With r2SCAN, we obtain for a complex of Hf replacing Si and a H interstitial in low quartz (SiO2) (charge -1, atom: O with 1 Si at 1.63 Å and 1 Hf at 1.99 Å, 2.0 Å from the defect) an O Bader charge q (ground state) of -1.44 e and a change in O Bader charge relative to the perfect crystal of 0.18 e.